First-principles data

half-Heusler YAuSn (F-43m), (110) surface, 11.7 Å film by PW91 => work function 3.92 eV
orthorhombic RuAsP (Pmn2_1, orthorhombic), (1 0 0) surface, 7.3 Å thick by LDA => work function 4.83 eV